Calculated properties

1. bare TiN(100), reaction C12H28NSi* → CH3* + C11H25NSi* at a full inhibitor layer of (dimethylamino)dimethyl(octyl)silane (bound by SiMe2(nOct)(NMe2) → SiC12H28N* + ½ H2; 1.1 per nm²), 1.78 nm² cell: RPBE//r2SCAN+rVV10 (remark: r2SCAN+rVV10 missed its lab check on layers' densities and losses; the products may lie far above their lowest places) reaction energy to the adsorbed products 2.20 eV